According to r2SCAN+rVV10, AlHf4N2Pb2(0001) surface [P6_3/mmc] has an E_vac − E_F of 4.52 eV. According to GGA-PBEsol, AgTiV5W3(001) surface [P4/nmm] has an E_vac − E_F of 4.33 eV.